First-principles data

TiFe4Au in F-43m, Sc substituting for Ti, 1 in 4 | WC (remark: doubtful) | density of states within about 0.4 eV of the Fermi level 0.968 states/eV per atom | spin polarisation near the Fermi level -35.01 % | net spin moment of the cell 31 μB | largest spin moment on one atom 2.092 μB
tetragonal NbPd9Al2 intermetallic in P4/mmm, Au_Pd center (site 2 of 4), substituted fraction x = 1/36 | hybrid DFT (HSE06) (remark: doubtful) | density of states within about 0.4 eV of the Fermi level 0.210 states/eV per atom